According to RPBE//r²SCAN+rVV10, the reaction Sn-O-H* + AlMe3 → Sn-O-AlMe2* + CH4 (next cycle's ligand exchange; following O-H* + SnCl4 → O-SnCl3* + HCl and then O-SnCl3* + H2O → O-SnCl2(OH)* + HCl and then O-SnCl2(OH)* + H2O → O-SnCl(OH)2* + HCl and then O-SnCl(OH)2* + H2O → O-Sn(OH)3* + HCl; the grafted Sn is bonded to one O and one OH of the surface) on α-cristobalite SiO2(101) slab with 4.9 single Si–OH groups per square nanometer of surface (lateral cell size 1.63 nm²) (remark: not checked against measurements; the starting surface has a lower form) has a binding energy of the reactant to the surface (negative if bound) of -0.25 eV, a ΔE_rxn (separated reactants → separated products) of -1.88 eV, a reaction energy from separated reactants to separated products at the most favorable site found of -1.98 eV, an energy of reaction with all products still adsorbed, relative to the isolated reactants of -1.68 eV and a ΔE for desorption of the volatile product of -0.20 eV.